Simulation summary

* diamond cubic silicon, Ni-Se pair (Ni_i–Se_Si), charge state 0: r²SCAN (remark: such values missed their lab check; one k-point can split like atoms by about 0.3 eV; the frozen core may make Si's shifts 10 to 20% too large) initial-state ΔBE(Si 2p) vs. defect-free crystal (single atom at r = 3.7 Å from defect center) 0.50 eV, initial-state ΔBE(Si 2p) vs. defect-free crystal (single atom at r = 3.9 Å from defect center) 0.16 eV, initial-state ΔBE(Si 2p) vs. defect-free crystal (single atom at r = 4.0 Å from defect center) 0.08 eV, initial-state Si 2p core-level shift (CLS) in binding energy vs. pristine bulk, mean over 2 atoms 4.1 Å from the defect centre 0.12 eV, initial-state Si 2p core-level shift (CLS) in binding energy vs. pristine bulk, mean over 2 atoms 5.0 Å from the defect centre 0.10 eV
* 4H-silicon carbide, F-Al pair (F_i–Al_Si), 4H polytype, 0 charge state, Si site with 4 C neighbors at 1.88–1.89 Å: r²SCAN (remark: such values missed their lab check) initial-state ΔEB(Si 2p) w.r.t. perfect crystal (one atom at r = 3.2 Å from defect center, higher-valued of 2 site types at this r) 0.01 eV, initial-state ΔBE(C 1s) vs. defect-free crystal (single atom at r = 3.2 Å from defect center) 0.41 eV, initial-state Si 2p core-level shift (CLS) in binding energy vs. pristine bulk, mean over 2 atoms 3.3 Å from the defect centre -0.07 eV, initial-state C 1s core-level shift (CLS) in binding energy vs. pristine bulk, mean over 2 atoms 3.4 Å from the defect centre 0.15 eV, initial-state ΔBE(Si 2p) vs. defect-free crystal (single atom at r = 5.1 Å from defect center) 0.21 eV
* zincblende SiGe, Ir replacing Si, ordered alloy phase, net charge -1: r²SCAN (remark: such values missed their lab check; metastable, as the same atoms form a lower defect; the ground state's spin is unsure; one k-point can split like atoms by about 0.3 eV; the frozen core may make Si's shifts 10 to 20% too large) initial-state Si 2p core-level shift (CLS) in binding energy vs. pristine bulk, mean over 3 atoms 3.8 Å from the defect centre -0.34 eV, initial-state Si 2p core-level shift (CLS) in binding energy vs. pristine bulk, mean over 6 atoms 3.9 Å from the defect centre -0.25 eV, initial-state Si 2p core-level shift (CLS) in binding energy vs. pristine bulk, mean over 3 atoms 4.1 Å from the defect centre -0.43 eV